Simulation summary

When tetragonal CsAuBrCl$_{2}$ (I4/mmm, no. 139) is calculated with r²SCAN+rVV10, the magnetization M is 0.00 Bohr magnetons per atom.
When LuCu3Mn4O12 (Im-3) is calculated with PBEsol+DMFT at 600 K, the magnetic-ion PDOS normalized to the total DOS at the poorer DMFT gap edge (0 when the gap is absent or determined by a wide band) is 0.0 % and the average long-lived magnetic moment of the Mn atoms from DMFT is 2.7 μB.
We ran PBE on tetragonal CaMoSiN$_{4}$ (I$\bar{4}$, no. 82) and found that its ρ$_{calc}$ is 3.38 g/cm3, its decomposition energy (negative if stable) is 84 meV/atom and its cohesion energy is 5.62 eV atom⁻¹.
When orthorhombic potassium lithium copper oxide K$_{2}$LiCuO$_{2}$ (Fmmm, no. 69) is calculated with r2SCAN, the volume per atom is 19.7 Å3/atom.
We ran r2SCAN on orthorhombic intermetallic LaTcRh$_{2}$Ga$_{2}$ (Cmmm, no. 65) and found that its maximum local moment m$_{max}$ is 1.16 μB, its magnetization is 0.15 T, its absolute DOS spin polarization at E$_{F}$ is 12 % and its energy of the lowest non-ferromagnetic order relative to the ferromagnetic state is 9.7 meV per magnetic atom.
We ran PBE on monoclinic rubidium thallium sulfide RbTlS (P2$_{1}$/m, no. 11) and found that its volume per atom is 36.4 Å3/atom.
When NdCrO4 (I41/amd) is calculated with r²SCAN+U (remark: 4f levels left out), the computed energy band gap is 0.46 eV.
We ran r2SCAN on NaLiGeO3 (P21) and found that its volume per atom is 12.1 Å3/atom.
When orthorhombic nickel tin antimonide Ni$_{6}$SnSb (Pmm2, no. 25) is calculated with r2SCAN, the magnetization M is 0.00 Bohr magnetons per atom.
We ran PBE on tetragonal barium platinum germanide BaPt$_{2}$Ge$_{2}$ (P4/nmm, no. 129) and found that its ρ$_{calc}$ is 10.46 g/cm3, its cohesion energy is 4.84 eV atom⁻¹ and its density of states at the Fermi level is 0.50 per eV per atom.
We ran r2SCAN on tetragonal cesium palladium arsenide CsPd$_{2}$As$_{2}$ (P4/mmm, no. 123) and found that its computed energy band gap is 0.00 eV.
We ran HSE06 on rhombohedral lutetium cadmium niobium oxide LuCd$_{2}$NbO$_{6}$ (R3, no. 146) and found that its E$_{f}$ is -2.33 eV atom⁻¹.
We ran LDA on YMnAsN (Pmmn) and found that its stabilisation energy of non-collinear magnetic order with respect to the lowest-energy collinear order is 11.1 meV per magnetic atom, its energy gain of noncollinear order at fixed geometry is 12.4 meV per magnetic atom, its energy gain of noncoplanar order over the lowest coplanar or collinear state is 0.0 meV per magnetic atom, its energy gain of the lowest magnetic state found (collinear or noncollinear) over the trial's own order is 11.1 meV per magnetic atom, its relative spin angle θ for the closest neighbors that are not collinear is 141 deg and its net magnetisation per magnetic atom with non-collinear spins allowed is 0.00 μB.
When La3Lu5O12 (Pm) is calculated with r2SCAN, the computed energy band gap is 4.77 eV.
We ran r2SCAN on monoclinic niobium sulfide Nb$_{2}$S$_{5}$ (P2$_{1}$/m, no. 11) and found that its magnetization M is 0.00 Bohr magnetons per atom.
When HfPdGe (P-62m) is calculated with r2SCAN, the shear modulus of elasticity is 70 GPa and the modulus of elasticity in tension is 184 GPa.
When monoclinic NbBeBO (Cm, no. 8) is calculated with PBE, the magnetization M is 0.00 Bohr magnetons per atom.
When hexagonal titanium rhodium arsenide TiRhAs (P$\bar{6}$2m, no. 189) is calculated with r²SCAN+rVV10, the ρ$_{calc}$ is 8.39 g/cm3, the decomposition energy (negative if stable) is 77 meV/atom, the cohesion energy is 5.53 eV atom⁻¹ and the density of states at the Fermi level is 0.43 per eV per atom.
We ran r2SCAN on ErAs (P63/mmc) and found that its E$_{f}$ is -1.73 eV atom⁻¹. When ErAs (NaCl structure, Fm-3m) is measured, the formation enthalpy is -75.6 kcal/mol.
We ran r2SCAN on beta-PtO$_{2}$ (Pnnm, no. 58) (spin-restricted) and found that its E$_{f}$ is -0.62 eV atom⁻¹. Measurements on PtO2 (phase not stated) find a formation enthalpy of -134 kJ/mol (298 K).
We ran r2SCAN on rhombohedral zirconium iron silicide Zr$_{2}$Fe$_{11}$Si$_{6}$ (R$\bar{3}$m, no. 166) and found that its magnetization M is 0.00 Bohr magnetons per atom.
When triclinic copper niobium iodide CuNbI$_{6}$ (P1, no. 1) is calculated with r²SCAN+rVV10, the volume per atom is 35.0 Å3/atom.
When trigonal Nb$_{2}$NH (P3m1, no. 156) is calculated with r2SCAN, the volume per atom is 10.8 Å3/atom.
We ran PBE on rhombohedral hafnium nickel zinc antimonide HfNi$_{2}$ZnSb$_{2}$ (R3m, no. 160) and found that its magnetization M is 0.00 Bohr magnetons per atom.